DFT results

Compound	System	Method	Remark	Result
F adsorbed on clean Mo(100), coverage 7.6 nm⁻²	0.79 nm² cell	r2SCAN+rVV10	from a provisional projection; r2SCAN+rVV10's magnetism here may be an artefact	mean ICOHP in the starting surface of the molybdenum–molybdenum back bonds that remain intact, surface Mo subsequently bonded to 1 added F -2.18 eV; average back-bond ICOHP to Mo after surface modification (unbroken bonds, surface Mo with 1 added F) -1.91 eV
monolayer MoS2, after adsorbing 8.6 H per nm²	1.40 nm² cell	r2SCAN+rVV10	a rebuilt layer, which a real surface needn't reach; from a provisional projection	pre-modification mean ICOHP of the back bonds to Mo that survive, at surface S that becomes bonded to 1 added H -3.46 eV; mean ICOHP of the intact S–Mo back bonds after modification, for surface S bonded to 1 added H -2.13 eV